{"formula": "Zr5Sb3As", "sg": "P63/mcm", "case": "r2SCAN structure", "xc": "hybrid DFT (HSE06)", "product of bulk resistivity and electron mean free path for current along a, with constant mean free path [×10⁻¹⁶ Ω m²]": 21.3, "resistivity–mean free path product for transport along c, constant-λ approximation [×10⁻¹⁶ Ω m²]": 13.9, "ratio λ/⟨σ⟩ of mean free path to direction-averaged conductivity (constant λ) [×10⁻¹⁶ Ω m²]": 18.1}
{"formula": "N₂O on TiN(111) terminated by a complete O layer in the following N positions, with H on one third of the O", "case": "coverage 1.08 per nm², reacted: split into N2 (unbound) and O (on Ti), 1 N-O bond opened", "xc": "vdW-DF2", "remark": "not checked against measurements; an idealized termination; other products may be lower", "reactive adsorption energy from the gas (negative if exothermic) [eV]": -4.38}
{"formula": "InGaZnO₄ (amorphous, low density, 4.75 g/cm³)", "case": "Zn atom (bonded to 4 O at 1.87 to 2.07 Å), no defects, quench #6", "xc": "DFT (r2SCAN)", "remark": "such values missed their lab check; a learned potential made the glass; the sign means little, as η is near 1", "⁶⁷Zn NQCC (C_Q) [MHz]": 23.7, "EFG asymmetry parameter η": 0.96}
{"formula": "Pca2_1 ZrO₂:(Gd,Ge) with 12.5% Gd and 6.25% Ge on the cation sublattice and 3.12% charge-compensating V_O on the O sublattice", "case": "fully relaxed Zr₂₆Gd₄Ge₂O₆₂ supercell, one special quasi-random structure", "xc": "r²SCAN+rVV10", "remark": "the polar phase is strongly distorted", "mass per unit volume [g/cm³]": 6.210, "ω_eff of the polar phonons [cm-1]": 251}
{"formula": "gas-phase dissociative electron attachment e⁻ + MeOCH2CH2OMe → CH2OMe⁻ (rearranged) + CH2OMe", "case": "parent molecule: 1,2-dimethoxyethane", "xc": "PBE0-D3(BJ)//ωB97X-D3(BJ)", "remark": "not checked against measurements", "thermochemical threshold E_th(0 K) [eV]": 1.62}
{"formula": "hydroxylated monoclinic ZrO₂ (-111) facet with 4.5 μ-OH groups per nm²", "case": "C atom (in C12H33HfN4; bonded to 2 H, N and C; one of 4 alike) of reacted Hf(NEtMe)4 (turned into C12H33HfN4 (with H from the slab, on O and Zr)), adsorbed at a surface density of 0.75 × 10¹⁴ per cm²", "xc": "r²SCAN+rVV10", "remark": "other products may be lower", "d_min(C–H) [Å]": 1.09, "d_max(C–H) [Å]": 1.10, "bond length d(C-N) [Å]": 1.46, "d_C-C [Å]": 1.53, "height h above the top non-H atom of the adsorbate-free slab [Å]": 3.9}
{"formula": "silylated SiO₂ (α-cristobalite, (101) face) with 2.4 –OSi(CH₃)₃ and 2.4 residual OH per nm²", "case": "surface Si atom (bonded to O and 2 C, and to O of the adsorbate; 1.3 Å below the adsorbate-free surface's top heavy atom) beside reacted N2O (turned into CH3N2O (with CH3 from the slab, on Si)), adsorbed at a surface density of 0.61 × 10¹⁴ per cm²", "xc": "r²SCAN on r²SCAN+rVV10 geometries", "remark": "one of several forms of this termination; other products may be lower", "net Bader charge of the silicon atom in the ground state [e]": 2.99, "Bader atomic charge q(Si) in the core-hole final state, hole charge counted [e]": 2.53}
{"formula": "multilayer MoS₂ with 4 layers in an AbA–CaC–BcB–CbC arrangement", "case": "stacking order: bottom → top, anions: uppercase", "xc": "r²SCAN+rVV10", "vertical distance between the adjacent surface atomic planes of layers 1 and 2, counted from the bottom [Å]": 3.099, "vertical distance between the adjacent surface atomic planes of layers 2 and 3, counted from the bottom [Å]": 3.092, "vertical distance between the adjacent surface atomic planes of layers 3 and 4, counted from the bottom [Å]": 3.120}
{"formula": "gas-phase dissociative ionization e⁻ + BMe(OMe)2 → B(OMe)2⁺ + CH3 + 2 e⁻", "xc": "B2GP-PLYP-D3(BJ)//ωB97X-D3(BJ)", "remark": "not checked against measurements", "thermochemical threshold E_th(0 K) [eV]": 10.33}
{"formula": "a-SiOₓ (x = 1.5, Si₄₄O₆₆ model)", "case": "reaction Si-Si + H2O → Si-OH + H-Si of one molecule with one Si-Si bond, for a typical Si–Si bond of 2.33 Å, with 3 O and 1 Si neighbors on the attacked atom and 1 O and 3 Si on the leaving atom, whose other bonds make angles of 104°, 108° and 114° with this bond", "xc": "transition-state theory on r²SCAN+rVV10", "remark": "not checked against measurements; the glass is a bond-switching model; other bonds change too; may be several orders of magnitude too high; the highest of 2 saddles; no tunnelling or back reaction", "log₁₀ k (k in s⁻¹, from the reactant complex, 25 °C)": -26.2, "log10 of the reaction rate per bond in s⁻¹ at 25 °C, in equilibrium with the gas at 1 bar": -27.0}
{"formula": "hydroxyl-covered (0001) face of alpha-Al₂O₃ bearing 15.3 bridged OH groups per square nanometre", "case": "O atom (in a molecule with no bond to the surface; bonded to H and C; accepting 2 H bonds from O, donating an H bond to O) of intact adsorbed iPrOH, adsorbed at a surface density of 0.73 × 10¹⁴ per cm²", "xc": "PBEsol ΔSCF on r²SCAN+rVV10 geometries", "remark": "not checked against measurements", "core-level O 1s binding-energy shift (relative to O bonded to H and C in gaseous iPrOH) [eV]": -1.97}
{"formula": "the reaction CH3C(O)CC(CH2)O* → CH3C(O)CC(CH)O* + H* on Mo(110)", "xc": "rev-vdW-DF2", "r(C···H) of the scissile bond in the transition structure [Å]": 1.62, "imaginary frequency of the transition state (magnitude, rigid slab) [cm-1]": 1082, "net Bader charge of the adsorbate at the transition state [e]": -2.38, "zero-point energy correction to the forward activation energy [eV]": -0.17}
{"formula": "the gas-phase dissociative ionization e⁻ + Ru(EtCp)Et → RuEt⁺ (rearranged) + EtCp + 2 e⁻", "xc": "ωB97M-V//ωB97X-D3(BJ)", "remark": "not checked against measurements", "thermochemical threshold E_th(0 K) [eV]": 10.79}
{"formula": "vapor-phase conversion of W(CO)₅ into WH(SiH₃)(CO)₅ via SiH₄ oxidative addition", "xc": "PW6B95-D3(BJ) on a saddle from the learned potential OrbMol-v2", "remark": "not checked against measurements; DFT didn't confirm this saddle", "electronic energy of the transition structure in step 2 of the 2-step singlet mechanism referenced to the isolated reactants [kJ mol⁻¹]": -93.9}
{"formula": "polar orthorhombic (Pca21) HfO2 with Y on 6.25% of the cation sites and compensating vacancies on 1.56% of the O sites", "case": "stress-free, one quasi-random Hf30Y2O63 cell, uniform polarization reversal through the tetragonal structure", "xc": "DFT-PBEsol", "remark": "the tetragonal structure is distorted", "P_sp (half the switching charge along c) [μC cm⁻²]": 49.5}
{"formula": "wurtzite Al0.75Sc0.25N with Ca on 2.08% of the cation sites and Si on 2.08% of the cation sites", "case": "stress-free, one quasi-random Al34Sc12SiCaN48 cell", "xc": "DFT (r2SCAN)", "remark": "not checked against measurements", "a-axis length [Å]": 3.230, "c [Å]": 5.033}
{"formula": "Cl⁻ + MgF⁺ ion-pair channel of gas-phase MgFCl under electron impact", "xc": "ωB97M-V//ωB97X-D3(BJ)", "remark": "not checked against measurements", "thermochemical threshold E_th(0 K) [eV]": 8.97}
{"formula": "Ir(111) with a quarter monolayer of O adsorbed at fcc hollows in a (2×2) pattern", "case": "surface Ir atom (bonded to O and 9 Ir, and to O of the adsorbate; 1.1 Å below the adsorbate-free surface's top heavy atom; one of 2 alike) beside intact adsorbed O3, adsorbed at a surface density of 0.98 × 10¹⁴ per cm²", "xc": "r²SCAN+rVV10", "remark": "at best metastable, as a reacted form is lower", "bond length d(Ir-O) [Å]": 2.04, "shortest Ir–Ir bond length [Å]": 2.61, "longest Ir–Ir bond length [Å]": 2.91, "Ir–O(ads) bond length [Å]": 2.16}
{"formula": "gas-phase reaction ZrCl3(OSiH3) → ZrCl2(OSiH3) + Cl", "xc": "a collision-limit estimate on ωB97M(2)//PBE0-D3(BJ)", "remark": "not checked against measurements", "log10 of the upper-bound first-order rate constant (s⁻¹) in the high-pressure limit at 200 °C": -35.1, "log10 of the upper-bound first-order rate constant (s⁻¹) in the high-pressure limit at 300 °C": -25.8, "log10 of the upper-bound first-order rate constant (s⁻¹) in the high-pressure limit at 400 °C": -19.3}
{"formula": "amorphous Ga2O3", "case": "Ga atom (with a share of the trapped electrons; neighbours O at 1.89, 1.94 and 1.95 Å; nearest metal Ga at 2.37 Å; 3.26 Å from the defect) at interstitial H (charge -1; as a hydroxyl; nearest metals Ga at 2.4 Å, Ga at 2.7 Å, Ga at 2.8 Å, Ga at 2.9 Å and Ga at 3.1 Å)", "xc": "DFT (r2SCAN)", "remark": "such values missed their lab check; a learned potential made the glass; metals trap two of the electrons, and in HSE06 such forms are almost never as stable as charge +1; the sign means little, as η is near 1", "⁷¹Ga quadrupolar coupling constant C_Q [MHz]": -22.1, "EFG asymmetry parameter η": 1}
{"formula": "anatase TiO₂ supercell of 16 formula units containing 4 Ta substituted for Ti and 1 Ti vacancy", "case": "lowest-energy configuration found, relaxed to zero stress, space group P-4m2", "xc": "r²SCAN+rVV10", "remark": "not checked against measurements", "mean titanium–ligand distance [Å]": 1.954, "min. Ti bond length [Å]": 1.884, "effective co-ordination number of titanium": 5.9, "maximum Ti displacement from the ideal position [Å]": 0.09, "mean tantalum–ligand distance [Å]": 1.946, "min. Ta bond length [Å]": 1.867}
{"formula": "reaction Ni(acac)2* + H* → Ni(acac)* + Hacac* on Si-terminated NiSi2(111)", "case": "Hacac: acetylacetone (enol), acac: acetylacetonate", "xc": "RPBE//rev-vdW-DF2", "remark": "the path may rise further; only an estimate, as no saddle converged", "E_act vs. separately adsorbed reactants [eV]": 1.44}
{"formula": "formation of H₂O and GeH₂(OH)(OGeH₃) from H₂O₂ and GeH₂(OH)(GeH₃) in aqueous solution", "case": "undissociated species, c = 1 mol/L, pure H2O as implicit solvent only", "xc": "LC-ωPBE-D3(BJ)/SMD//B3LYP-D4", "remark": "checked against only a few measurements", "ΔG of reaction (25 °C) [kJ mol⁻¹]": -369.0}
{"formula": "Ca-Pt-In compound CaPtIn₂", "sg": "Cmcm", "case": "structure optimized with r2SCAN, axes chosen so that b > c > a", "xc": "LAK", "⟨v_F⟩ [×10⁵ m/s]": 7.79}